First-principles data

According to r2SCAN molecular dynamics, the recoil ejection of HfF from the surface of initially bare amorphous HfO2, then modified (O replaced by 2 F: 7.5 per nm²) (kick along the outward normal to the group HfF as a whole, which has 1 Hf-O and 5 Hf-F bonds to the surface and whose Hf lies 2.21 Å below the highest atom, 1.19 nm² cell at 0 K) (remark: not checked against measurements; a learned potential made the glass) has an outward E_kin of HfF5 after escape (estimate for 18.65 eV recoil) of 3.21 eV and an outward E_kin of HfF5 after escape (estimate for 30.91 eV recoil) of 12.93 eV.